Calculated properties

tetragonal GaGePt2Y in P4/nmm, (100) surface plane, d_slab = 8.3 Å / HSE06 hybrid DFT (remark: doubtful: it includes the strain energy of another functional's geometry) / surface energy 1.25 J/m²